We ran hybrid DFT (HSE06) on AuGaS2 in Cc and found that its energy of formation is -0.51 eV per atom. We ran DFT (r2SCAN) on tetragonal Au₂Zn₂In in I4/mmm, no. 139 and found that its volume is 18.3 Å³ per atom. When monoclinic CaMgAg₂Au₃ in C2, no. 5 is calculated with rVV10 (remark: doubtful: it includes the strain energy of another functional's geometry), the energy of mixing from CaMgAg5 and CaMgAu5 in the I-4m2 structure is -48.35 meV/atom. We ran hybrid DFT (HSE06) on a (010)-oriented film of V₄Ni₂P₃ (about 10 Å thick ({10-10} on the underlying hexagonal axes), with Nb for the outermost V) and found that its work function is 3.77 eV. We ran BEEF-vdW on a (110)-oriented surface of cubic CsVCl₆ in F4̄3m, no. 216 (17.7 Å film) and found that its electron affinity is 6.48 eV. When orthorhombic Li₂TlCl₃ in Immm, no. 71 is calculated with r2SCAN+SOC, the energy of formation is -1.73 eV per atom. We ran hybrid DFT (HSE06) on the neutral point defect Oᵢ in tetragonal Sc₃Ir₂Sn in P4/mmm, no. 123 (24-atom cell, from the pure elements) (remark: doubtful: it includes the strain energy of another functional's geometry) and found that its defect formation energy is -3.11 eV. When Ta substituting for Nb (next to 6 Nb, 5 Si and 4 Ti) in Ti5Nb5Si6 in Amm2 (1 in 10) is calculated with MS-B86bl, the density of states within about 0.4 eV of the Fermi level is 0.758 states/eV per atom. When the (001) surface of Ca5Se4Te in I4/m (6.0 Å film) is calculated with hybrid DFT (HSE06), the surface energy is 0.34 J/m². When the (110) surface of Sc2RuNi in Fm-3m (8.9 Å film) is calculated with hybrid DFT (HSE06), the calculated band gap is 0.00 eV. When orthorhombic SrPb₃Sb₂O in Imm2, no. 44 is calculated with DFT-PBEsol (remark: doubtful: the cell and its end members may not have kept one structure), the energy of mixing from Sr4Sb2O and Pb4Sb2O in the I4mm structure is -48.01 meV/atom. We ran rev-vdW-DF2 on monoclinic FePt in C2/m, no. 12 and found that its net moment is 1.58 μB per atom. When FePt (L1_0, P4/mmm) is measured, the saturation moment per atom is 1.7 μB (approximate value, magnetometry).